DFT results

Calculations on the aqueous equilibrium [Ce(H2O)8]³⁺ + HPO4²⁻ ⇌ [Ce(HPO4)(H2O)8]⁺ (ligand, in any protonation state: phosphate) with r2SCAN-D4/SMD//B3LYP-D4 with no outer waters (remark: the same calculation in ωB97M-V/SMD missed its lab check; the method's mean absolute error on like measurements is 8.8 log units; Ce's f orbital was held fixed, which can move it by several kJ/mol) yield a log K for binding at 25 °C of 15.9. With scalar-relativistic r2SCAN, we obtain for an isolated pair of neutral Sn and W atoms (lowest electronic state found, the interaction energy over the bare nuclei's repulsion) (remark: not checked against measurements; lacks spin-orbit coupling, which matters here) an interatomic screening function at 1.8 Å separation of 0.000273, an interatomic screening function at 2 Å separation of 7e-05, an interatomic screening function at 2.2 Å separation of -2.78e-05 and an interatomic screening function at 2.4 Å separation of -8.46e-05. With r2SCAN-D4//ωB97X-D3(BJ), we obtain for the gas-phase conversion of TaBr5 to TaBr4Cl via protonolysis by HCl with release of HBr (remark: the same calculation in ωB97M-V missed its lab check on transition metals' reaction enthalpies) an enthalpy change of the reaction at 298 K of -4.6 kJ/mol. With PBE0-D3(BJ) on r2SCAN+rVV10 geometries, we obtain for one He atom in methylated silica glass (SiCOH) with three Si atoms per methyl group (simulation cell Si30C10O55H30) (lowest-energy site in one cell, centered 2.77 Å from the nearest atom of the pristine glass, shortest contact He–H 2.79 Å) (remark: not checked against measurements; the glass is a bond-switching model) an incorporation energy relative to the isolated gas species (negative if bound) of -0.05 eV. Calculations on a vacancy of N beside a vacancy of N in free-standing monolayer h-BN with rev-vdW-DF2 yield a favoured charge state q for E_F in the middle of the gap of 0.00 e. With DFT-LDA, we obtain for polar orthorhombic (Pca21) ZrO2 with Ti on 6.25% of the cation sites ((111) film at -3% biaxial strain, one quasi-random Zr30Ti2O64 cell, uniform polarization reversal with the polar and spacer layers swapping roles) (remark: the same calculation in r2SCAN+rVV10 missed its lab check; real films switch at far lower fields) a forward-switching intrinsic E_c, from the steepest gradient of the energy–polarization path of 10.7 MV/cm and an ideal coercive field from the steepest point of the switching energy profile, backward of 10.7 MV/cm. Calculations on the reaction Cu(acac)2* → Cu(acac)* + acac* on Al-terminated θ-CuAl2(001) (acac: acetylacetonate) with harmonic transition-state theory on rev-vdW-DF2 (remark: this method missed its lab check on barriers; a bond is so stretched that an adsorbate may be little more than its pieces; the saddle has no imaginary mode on a rigid slab; the surface itself rearranges; it probably has a faster way to split) yield a base-10 logarithm of the forward reaction rate constant in s⁻¹ at 200 °C of 9.9, a base-10 logarithm of the forward reaction rate constant in s⁻¹ at 300 °C of 10.3 and a base-10 logarithm of the forward reaction rate constant in s⁻¹ at 400 °C of 10.6. Calculations on wz-Al0.67Sc0.33N with a cation-site B concentration of 16.7% (uniform switching path through layered-hexagonal, (0001) film, ε_biax = +2%, one quasirandom Al24Sc16B8N48 cell) with DFT-LDA yield a half of the polarisation reversal 2P_s along the c-axis of 84.0 μC/cm2. Calculations on the CH3CH(CH3)OH/Rh(111) adsorption system with rev-vdW-DF2 yield a ΔZPE of adsorption of 0.01 eV, a net Bader charge of the adsorbate of 0.06 e, a ΔΦ (after minus before adsorption) at one adsorbate per 1.01 nm² of -0.95 eV and a highest harmonic vibrational frequency of the adsorbate of 3495 cm-1. Calculations on the gas-phase oxidative addition Ru(chd)(CO)2 + SiH2Cl2 → Ru(SiH2Cl)(chd)Cl(CO)2 (chd: 1,3-cyclohexadiene) with PW6B95-D3(BJ)//ωB97X-D3(BJ) (remark: the same calculation in ωB97M-V missed its lab check on activation energies; part of the path wasn't followed, so the barrier may be higher) yield a H(TS) − H(separated reactants) at 298 K on the singlet (S = 0) surface of -17.0 kJ/mol. With r2SCAN + a Boltzmann size-effect model, we obtain for orthorhombic ReAl6 (Cmcm, orthorhombic) ((001) single crystal, transport along [110], fully diffuse surface scattering (p = 0)) (remark: not checked against measurements; its bulk resistivity comes from a calculation that missed its lab check) a ρ(295 K) of a square wire, w = h = 5 nm of 158 μΩ-cm, a ρ(295 K) of a square wire, w = h = 10 nm of 110 μΩ-cm and a ρ(295 K) of a square wire, w = h = 20 nm of 86.4 μΩ-cm. With r2SCAN+rVV10, we obtain for HF on fluorinated bixbyite Y2O3(111) (9.3 F/nm²) (adsorbed as the whole molecule, 0.52 per square nanometre) (remark: not checked against measurements; one of several forms of this termination; at best metastable, as a reacted form is lower in r2SCAN+rVV10) an energy of adsorption, negative when adsorption is favorable of -0.89 eV. With CCSD(T)//ωB97X-D3(BJ), we obtain for the gas-phase dissociation SiMeCl → SiCl + CH3 (remark: not checked against measurements) an energy required to break the bond at T = 0 K of 3.11 eV. Calculations on wurtzite GaN co-doped with Mg on 8.33% of cation sites and O on 8.33% of anion sites (cell and ions relaxed to zero stress, single Ga44Mg4N44O4 SQS cell) with r2SCAN+rVV10 (remark: not checked against measurements) yield a cell parameter a of 3.188 Å and a lattice constant c of 5.179 Å. With rev-vdW-DF2, we obtain for the reaction acac* → CH3CCHC(CH3)O* + O* on Al-terminated RuAl(100) (acac: acetylacetonate) (remark: not checked against measurements) a surface reaction energy ΔE, each adsorbate in its own cell of -0.13 eV. Calculations on the reaction CH3C(CH)NC(CH3)(O)NC(CH2)CH2* → CH3C(CH)NC(CH3)O* + CH2C(CH2)N* on Cu(111) with harmonic transition-state theory on optB88-vdW//rev-vdW-DF2 (remark: the same calculation in rev-vdW-DF2 missed its lab check on barriers) yield a base-10 logarithm of the forward reaction rate constant in s⁻¹ at 200 °C of 10.0, a base-10 logarithm of the forward reaction rate constant in s⁻¹ at 300 °C of 10.6, a base-10 logarithm of the forward reaction rate constant in s⁻¹ at 400 °C of 11.0 and a log10 of the reverse rate coefficient in s⁻¹ per surface site at 300 °C, for unit coverages of the reacting species of 5.8.